Calculated properties

1. YAc2ScO6 [No. 146]: r2SCAN hydrostatic piezoelectric charge coefficient 30.1 pC/N, lowest eigenvalue of the piezoelectric strain tensor d_3jk (field along polar axis 3) -6.1 pC/N, largest shear piezoelectric strain constant 36.2 pC/N, k²_max (thickness-shear mode) 14.2 %
2. ScReB2 [No. 62]: r2SCAN E_f -0.7 eV/atom